Computed values

r2SCAN+rVV10 run on Cs3InSb2 in C2/m, no spin finished: volume per atom = 43.8 Å³ per atom
r2SCAN meta-GGA run on GeNa2S3Sn in Cm, #8, (010) surface finished: surface energy γ = 0.43 J m⁻²
HSE06 hybrid DFT run on Al2Ga3KP6Sn in R3m, #160 finished: lattice thermal conductivity along the most conductive direction at 300 K from the Boltzmann transport equation with HSE06 = 14.37 W m⁻¹ K⁻¹
r2SCAN meta-GGA run on ScTiO3 in Cc, (001) surface finished: surface energy γ = 1.25 J m⁻²